First-principles data

DFT-PBEsol predicts that BaSrLaTaO6 (Cm, #8) has a lowest ω_opt(Γ) (< 0 if imaginary) of 10.22 cm-1. WC predicts that NbRhSi (F-43m) has a conduction-band effective mass of 0.17 mₑ.